BaSrTiNbO6 (F-43m, no. 216) was studied in PBE, where its volume equals 13.4 Å³/atom. TaNbW2(001) surface (C2/c, no. 15) (4.6 Å film) was studied in LDA, where its density of states within about 0.2 eV of the Fermi level equals 1.307 states/eV per atom. Within PBE+D3(BJ), Ga2NP(11-20) surface (P3m1, no. 156) (7.0 Å film) (remark: doubtful: it includes the strain energy of another functional's geometry) is found to have a surface energy of 0.76 J/m2. Within PBEsol, arsenic replacing sulfur in Li3NbS4 (P-43m, no. 215) (12.5% As) is found to have a net spin moment of the cell of 1 μB and a largest spin moment on one atom of 0.291 μB. A neutral O vacancy (site 3 of 4) in NbTi3O8 (P2/m) (24-atom cell) was studied in GFN1-xTB (tight binding), where its density of states within about 0.4 eV of the Fermi level equals 0.527 states/eV per atom. NbP(110) surface (I41md, no. 109) (8.3 Å film) was studied in rev-vdW-DF2, where its work function equals 4.17 eV. Zirconium replacing yttrium in PbFCl-type YOCl (1 in 8) was studied in PBEsol, where its calculated widest gap near the Fermi level equals 4.199 eV and its calculated gap between filled and empty levels equals 0.400 eV. In2PAs(11-20) surface (R3m, no. 160) (8.5 Å film) was studied in r2SCAN, where its calculated band gap equals 1.38 eV. Antimony replacing germanium in SiGe (P-6m2, no. 187) (under +0.8% of biaxial strain in the (0001) plane, 1 in 18) was studied in r2SCAN, where its calculated widest gap near the Fermi level equals 0.545 eV and its calculated gap between filled and empty levels equals 0.000 eV. As measured, Si0.5Ge0.5 (alloy, amorphous) has an optical gap of 1.45 eV (film, hydrogenated a-Si,Ge:H, about 50 at.% Ge, glow discharge, Tauc plot). Nb2AsP (Cc, no. 9) was studied in r2SCAN, where its lattice constant a equals 9.611 Å, its lattice constant b equals 9.611 Å and its lattice constant c equals 6.279 Å. A neutral selenium vacancy in Ga4TeSeS2 (P3m1, no. 156) (32-atom cell, from the pure elements) was studied in PBE+D3(BJ), where its formation energy equals 2.90 eV. K2BiSbF12 (Cmmm) was studied in PBE, where its volume equals 18.5 Å³/atom. Within PBE, Sn substituting for In in Au3AgIn (P3m1) (1 in 6) is found to have a substitution energy of 0.08 eV. Within LDA, Ge3Sn (Cm) is found to have a lattice constant a of 7.163 Å, a lattice constant b of 4.136 Å, a lattice constant c of 7.171 Å, a density of 5.582 g/cm³, a mean distance to the nearest neighbour of 2.485 Å and a mean distance from Sn to its 4 nearest neighbours of 2.585 Å. Within LDA, Y3InAlN5 (Imm2, no. 44) (remark: doubtful: it includes the strain energy of another functional's geometry) is found to have a formation energy of -1.61 eV/atom. Within PBEsol, Bi2RuScO6 (R3) (remark: doubtful) is found to have a density of states within about 0.4 eV of the Fermi level of 0.362 states/eV per atom and a spin polarisation near the Fermi level of -66.92 %. Within PBEsol, Hf substituting for Zr in Zr2CN (R-3m) (1 in 14) is found to have a lattice constant a of 3.260 Å, a lattice constant c of 15.98 Å, a mean distance from the doped site to its 6 nearest neighbours of 2.285 Å and a change in volume per atom of -0.292 %. Al5P2As3(010) surface (Cm, no. 8) (7.9 Å film) was studied in PBEsol, where its surface energy equals 0.86 J/m2. MoRuP(10-10) surface (P-62m, no. 189) (15.7 Å film) was studied in PET-OMat-S (machine-learned potential), where its surface energy equals 2.49 J/m2. Within SevenNet-l3i5+D3(BJ) (machine-learned potential), a 2D sheet of Ge2SiP3 (Cm, no. 8) (2 layers) is found to have a cleavage energy of 0.49 J/m2. Within PBE0@PBE, Ga3As2P (I-4m2, no. 119) is found to have a calculated band gap of 2.28 eV. Within PBEsol, ScGaN2(11-20) surface (P3m1, no. 156) (10.1 Å film) is found to have an electron affinity of 2.44 eV. Within PBEsol, Ni2SiGe(110) surface (Pmc21, no. 26) (8.7 Å film) is found to have a work function of 4.70 eV. Within PBE+D3, As substituting for Se (site 2 of 4) in RbKSe3 (P1) (1 in 18) (remark: doubtful) is found to have a net spin moment of the cell of 0.000 μB and a largest spin moment on one atom of 0.000 μB.